DFT results

rev-vdW-DF2 run on decomposition of surface-bound CH₃OH to surface-bound CH₃O and H on Mo(321) with 6.3 coadsorbed Br atoms per nm², slab area 1.11 × 10⁻¹⁴ cm² per cell finished: O-H bond length in the transition state (breaking bond) = 1.31 Å, imaginary frequency of the transition state (magnitude, rigid slab) = 1397 cm-1, net atomic Bader charges summed over the adsorbate in the transition state = -0.41 e, zero-point energy correction to the forward activation energy = -0.19 eV
rev-vdW-DF2 run on H₂O_ads + Cl_ads → HCl_ads + OH_ads on the NiSi(010) surface (axes b < a < c) terminated by both Ni and Si finished: O-H bond length in the transition state (breaking bond) = 1.29 Å, H–Cl distance in the transition state, forming bond = 1.51 Å, imaginary frequency of the transition state (magnitude, rigid slab) = 380 cm-1, net atomic Bader charges summed over the adsorbate in the transition state = -0.76 e, zero-point energy correction to the forward activation energy = -0.12 eV
rev-vdW-DF2 run on the reaction HCOOH* → HCOO* + H* on Ru(0001) precovered with 5.9 O per nm², 1.02 nm² cell finished: O-H bond length in the transition state (breaking bond) = 1.79 Å, imaginary frequency of the transition state (magnitude, rigid slab) = 286 cm-1, net atomic Bader charges summed over the adsorbate in the transition state = -0.55 e, zero-point energy correction to the forward activation energy = -0.19 eV
rev-vdW-DF2 run on CH₃OH* → CH₃O* + H* on Si/Ti-terminated Ti₅Si₃(0001) (remark: the program warned about an electronic state; the saddle is mainly another motion than the bond's breaking) finished: O-H bond length in the transition state (breaking bond) = 1.03 Å, imaginary frequency of the transition state (magnitude, rigid slab) = 59 cm-1, net atomic Bader charges summed over the adsorbate in the transition state = -0.18 e, zero-point energy correction to the forward activation energy = -0.09 eV